When gaseous iPrOH (name: isopropanol) is calculated with binary-encounter-Bethe (BEB) theory on Hartree-Fock orbitals with an ωB97M-V threshold, the peak total electron-impact ionisation cross-section is 9.70 Å².